Calculated properties

Q: What does rev-vdW-DF2 give for a single Ti dopant replacing a host atom 2.5 Å under the Mo(111) surface?
A: The height h of Ti above the top atoms of the bare surface is -2.47 Å, the off-centre displacement of the titanium atom is 0.02 Å, the minimum Ti–Mo interatomic distance is 2.49 Å, the Bader charge on Ti is 1.04 e and the maximum displacement of the host atoms is 0.01 Å.